{"compound": "tetragonal Pt2AuHg3", "space_group": "No. 123", "system": "pressure: 3 GPa", "method": "LDA", "volume [Å³/atom]": 17}
{"compound": "rhombohedral BaIrNiAu", "space_group": "No. 160", "method": "LDA", "D(E) averaged from about 0.2 eV below to about 0.2 eV above E_F [states/eV per atom]": 0.596, "mean carrier speed at the Fermi energy [10⁵ m/s]": 3.289}